Calculated properties

At the hybrid DFT (HSE06) level, Cd substituting for In in Ba2Zn4InGe3 (space group P-4m2) (1 in 4) shows a density of states within about 0.4 eV of the Fermi level of 0.234 states/eV per atom.

According to DFT (PBEsol), Cd on the Ga site (Cd(Ga)) (site 4 of 5) in AlGa₅NP₅ (space group Pm, no. 6) (1/10 substitution) has a substitution energy of 1.53 eV.

At the hybrid DFT (HSE06) level, the neutral Cd vacancy (V(Cd)) (site 1 of 2) in Cd₂MgTe₃ (space group P2₁, no. 4) (cell size N_atoms = 24) shows a computed widest gap near the Fermi level of 1.581 eV, a computed gap between filled and empty levels of 0.000 eV and a largest spin moment on one atom of 0.368 μB.

According to DFT (r2SCAN), Au on the Cu site (Au(Cu)) (site 1 of 3) in Ca₂Cu₄Ga₃Si (space group P4̄m2, no. 115) (with 12.5% gold) has a lattice constant a of 4.133 Å, a lattice constant c of 10.16 Å, a mean distance from the doped site to its 4 nearest neighbours of 2.558 Å and a change in volume per atom of 1.724 %.

According to HISS, Sc on the vanadium site (Sc(V)) in Mg₂O₄V (space group Fd3̄m, no. 227) (1/4 substitution) has a net spin moment of the cell of 2 μB and a largest spin moment on one atom of 0.816 μB.

According to DFT (PBEsol), Cu₄Ni (space group I4/mmm, no. 139) (remark: without LO-TO splitting) has a highest zone-center phonon of 275 cm⁻¹.

According to DFT (PBEsol), GaSn₂Zr₅ (space group I4/mcm, no. 140) has a formation energy of -0.65 eV per atom.

At the hybrid DFT (HSE06) level, the Ag₂ScY₃ (110) surface (space group P4/mmm, no. 123) (film thickness 10.0 Å) shows a work function of 3.08 eV.

According to hybrid DFT (HSE06), the Mg₂N₃Ta (010) surface (space group C2/m, no. 12) (film thickness 9.2 Å) has a computed smallest direct gap of 1.481 eV.

According to hybrid DFT (HSE06), the In₃Pd₂Sr₂ (001) surface (space group C2/m, no. 12) (film thickness 13.9 Å) has a density of states within about 0.2 eV of the Fermi level of 0.468 states/eV per atom.

According to DFT (PBEsol), Al₂FeRh₃ (space group P4/mmm, no. 123) has a lattice constant a of 2.953 Å, a lattice constant c of 8.984 Å, a density of 8.873 g/cm³, a mean distance to the nearest neighbour of 2.557 Å and a mean distance from Rh to its 8 nearest neighbours of 2.569 Å.

At the HISS level, Hf on the Nb site (Hf(Nb)) (6-fold site) in Ba₂Nb₂O₇ (space group Cmc2₁, no. 36) (1/8 substitution) shows a computed gap between filled and empty levels of 2.658 eV, a net spin moment of the cell of 1 μB and a largest spin moment on one atom of 0.539 μB.

According to hybrid DFT (HSE06), the GaRu₂W (110) surface (space group P4/mmm, no. 123) (film thickness 6.3 Å) has a work function of 4.85 eV.

At the N12 level, Sb substituting for Se in NiCo2Se4 (space group I41/amd) (1 in 16) (remark: doubtful: it includes the strain energy of another functional's geometry) shows a substitution energy of 0.51 eV.

At the DFT (PBEsol) level, Fr₂Te₃Zn₂ (space group C2/m, no. 12) shows an elastic Debye temperature of 120.4 K.

According to SevenNet-l3i5 (machine-learned potential), Zn on the Hg site (Zn(Hg)) (site 1 of 3) in Br₂Hg₅O₄ (space group Ibam, no. 72) (1/20 substitution) has a substitution energy of -1.90 eV.

According to DFT (PBEsol), Nb on the Si site (Nb(Si)) (site 1 of 2) in silica (space group C2/c, no. 15) (1/18 substitution) has a net spin moment of the cell of 1 μB and a largest spin moment on one atom of 0.442 μB.

At the TASK level, Ag₃PdSb₄Sr₂ (space group P4̄m2, no. 115) shows a density of states within about 0.4 eV of the Fermi level of 0.344 states/eV per atom.

According to DFT (PBEsol), AlIn₂O₆V (space group R3, no. 146) has a density of states within about 0.4 eV of the Fermi level of 0.371 states/eV per atom, a spin polarisation near the Fermi level of 97.03 % and a largest spin moment on one atom of 1.562 μB.

According to DFT (LDA), a freestanding sheet of S₈VZr₃ (space group R3̄m, no. 166) (2L) has a work function of 6.17 eV.

According to DFT (PBEsol), Au₃FePt₂ (space group Cm, no. 8) has a density of states within about 0.4 eV of the Fermi level of 0.753 states/eV per atom, a spin polarisation near the Fermi level of -50.04 %, a largest spin moment on one atom of 3.063 μB and an energy of mixing from FePt5 and FeAu5 in the C2/m structure of 18.56 meV/atom.

According to DFT (r2SCAN), Ag₂In₂STe₃ (space group C2, no. 5) has a lattice constant a of 13.84 Å, a lattice constant b of 6.403 Å and a lattice constant c of 6.323 Å.

At the DD-r2SCANH level, CaMgTe2O8 (space group P-3m1) shows a computed band gap of 5.67 eV.

At the hybrid DFT (HSE06) level, Cr on the Ni site (Cr(Ni)) in wolframite-type nickel molybdate (1/4 substitution) (remark: not the ground state; doubtful: it includes the strain energy of another functional's geometry) shows a substitution energy of -1.15 eV.